| Formula | Space group | System | Functional | Result |
|---|---|---|---|---|
| β-MoSi2 | P6222 | Cu substituting for Mo, 1 in 9 | r2SCAN | lattice constant a 4.603 Å; lattice constant c 6.538 Å; mean distance from the doped site to its 10 nearest neighbours 2.619 Å; change in volume per atom 0.538 % |
| CdCN2 | R-3m | Ga substituting for Cd, 25% Ga | r2SCAN | lattice constant a 3.486 Å; lattice constant c 14.47 Å; mean distance from the doped site to its 6 nearest neighbours 2.253 Å; change in volume per atom -3.995 % |
| trigonal Cd$_5$ZnS$_4$Te$_2$ | P3m1 | - | r2SCAN | lattice constant a 4.256 Å; lattice constant c 20.98 Å |
| tetragonal NbVMo$_6$ | P4/mmm | titanium atom occupying a molybdenum lattice site (site 2 of 3), 1 of 24 replaced | r2SCAN | lattice constant a 4.449 Å; lattice constant c 6.302 Å; mean distance from the doped site to its 8 nearest neighbours 2.766 Å; change in volume per atom 0.076 % |
| tetragonal HfRh$_2$Ga | P4/mmm | - | r2SCAN | lattice constant a 4.184 Å; lattice constant c 3.504 Å |
| orthorhombic ordered Cd$_{0.25}$Mg$_{0.5}$Zn$_{0.25}$Te | Pmm2 | - | HSE06 | lattice constant a 4.519 Å; lattice constant b 9.067 Å; lattice constant c 6.410 Å; density 4.658 g/cm³; mean distance to the nearest neighbour 2.736 Å; mean distance from Zn to its 4 nearest neighbours 2.686 Å |
| BaPtZn3 | I4mm | - | PBEsol | lattice constant a 4.399 Å; lattice constant c 10.66 Å; density 8.506 g/cm³; mean distance to the nearest neighbour 2.722 Å; shortest distance between two atoms 2.548 Å |
| Ca2VO3 | Immm | - | r2SCAN | lattice constant a 3.260 Å; lattice constant b 4.629 Å; lattice constant c 9.745 Å |
| HgGaAlS3Se | P1 | - | r2SCAN | lattice constant a 5.622 Å; lattice constant b 5.678 Å; lattice constant c 6.479 Å |
| orthorhombic ordered Mg$_{0.875}$Zn$_{0.125}$O | Pmmm | nitrogen atom occupying an oxygen lattice site (site 1 of 4), 1 of 16 replaced | r2SCAN | lattice constant a 2.971 Å; lattice constant b 6.004 Å; lattice constant c 8.430 Å; mean distance from the doped site to its 6 nearest neighbours 2.138 Å; change in volume per atom 1.059 % |
| hexagonal BaRh$_2$In$_9$ | P6/mmm | - | r2SCAN | lattice constant a 8.894 Å; lattice constant c 4.314 Å |
| Y5Ge3 | P63/mcm | Pd substituting for Ge, 1 in 12 | r2SCAN | lattice constant a 8.485 Å; lattice constant c 6.448 Å; mean distance from the doped site to its 11 nearest neighbours 3.216 Å; change in volume per atom 0.136 % |